First-principles data

1. MnMo3Se8 (space group No. 166): rev-vdW-DF2 magnetic moment 0.13 μB/atom